First-principles data

Ba2MgF6 [I4/mmm] by r²SCAN => ω_LO,max 593 cm⁻¹
PdSe [P42/mbc] by r²SCAN => ω_LO,max 266 cm⁻¹
NiSnTeO6 [P-31c] by r²SCAN+U and HSE06 => ω_LO,max 770 cm⁻¹
Sc2Se2S [Immm] by r²SCAN => ω_LO,max 369 cm⁻¹
NiGa2Se4 [P-3m1] by r²SCAN+rVV10 and PBEsol+U => ω_LO,max 312 cm⁻¹
Zn3TeSe2 [Cc] by r²SCAN and r²SCAN+rVV10 => ω_LO,max 242 cm⁻¹
LiCa2C3H [P4/mbm] by r²SCAN => ω_LO,max 1810 cm⁻¹
InGeS3 [C2/m] by r²SCAN and r²SCAN+rVV10 => ω_LO,max 414 cm⁻¹
Ba2GeSi3O10 [P21] by r²SCAN => ω_LO,max 1144 cm⁻¹
LiMnO4·3H2O [P63mc] by r²SCAN and r²SCAN+rVV10 => ω_LO,max 3679 cm⁻¹
YAlIrO6 [P-31c] by r²SCAN and HSE06 => ω_LO,max 758 cm⁻¹
KNaLaNbO5 [P4/nmm] by r²SCAN => ω_LO,max 856 cm⁻¹
Ca3Cu2O5 [Immm] by PBEsol+U => ω_LO,max 682 cm⁻¹
Ag2CdSiSe3S [Cm] by r²SCAN and r²SCAN+rVV10 => ω_LO,max 503 cm⁻¹
marcasite-type NiSe2 [Pnnm] by r²SCAN and PBEsol+U => ω_LO,max 207 cm⁻¹
pyrochlore Cd2Ru2O7 by r²SCAN and HSE06 => ω_LO,max 762 cm⁻¹
SrLaAlO4 [I4mm] by r²SCAN => ω_LO,max 714 cm⁻¹
Mg2Si2As3P [C2] by r²SCAN => ω_LO,max 475 cm⁻¹
CaInAlS4 [Cmcm] by r²SCAN => ω_LO,max 502 cm⁻¹
BaSe2 [C2/c] by r²SCAN and r²SCAN+rVV10 => ω_LO,max 159 cm⁻¹
wurtzite-stannite Cu2HgGeS4 [Pmn21] by r²SCAN => ω_LO,max 392 cm⁻¹
Zn2PdO4 [Imma] by r²SCAN => ω_LO,max 664 cm⁻¹
GaAsO4 [C2221] by r²SCAN => ω_LO,max 967 cm⁻¹
Cu3VTe2Se2 [Cmm2] by r²SCAN => ω_LO,max 342 cm⁻¹